Computed values

compound & system & method & remark & activation barrier relative to the adsorbed state [eV] & apparent barrier (transition state vs. separated reactants) [eV] \\
\hline
methylated amorphous SiO2 (a model of SiOCH), with 2.8 Si-CH3 and 1.4 OH per nm² & reaction OH* + CF3C2H4SH → C3H4F3S* + H2O, 1.45 nm² cell & ωB97M-V//r2SCAN+rVV10 & r2SCAN+rVV10 missed its lab check on barriers; one patch of a glass that a learned potential made; the slab may have a lower form & 1.82 & 1.07 \\